Calculated properties

freestanding Hf₀.₅Zr₀.₅O₂ membrane with (101) faces and 8 cation layers, derived from the polar oIII polymorph (Pca2_1), P ∥ c, alternating Hf/Zr planes, 1 H₂O(ads)/37 Å² on each face by r2SCAN+rVV10 (remark: not checked against measurements; includes the effect of the field from its faces' net charge; it may have no barrier to the lower form; only metastable) => surface excess stress per side of the slab, parallel to the 5.04 Å cell axis (negative if compressive) -2.87 N/m, half the slab's total excess 2D stress perpendicular to the 5.04 Å lattice vector (tensile positive) 1.27 N/m, magnitude of the excess shear stress per face along the 5.04 Å cell edge 0.50 N/m
vacuum-separated HfO₂ (001) slab containing 6 cation planes and constructed from the tetragonal structure (space group P42/nmc), reference cell for hkl: 3.6 × 3.6 × 5.2 Å, adsorbate loading per face: 1 HCl per 25 Å² by r2SCAN+rVV10 (remark: not checked against measurements; the film left that phase as it relaxed, and what it became depends on the search) => surface excess stress per side of the slab, parallel to the 5.04 Å cell axis (negative if compressive) -4.87 N/m, half the slab's total excess 2D stress perpendicular to the 5.04 Å lattice vector (tensile positive) -8.84 N/m, magnitude of the excess shear stress per face along the 5.04 Å cell edge 1.77 N/m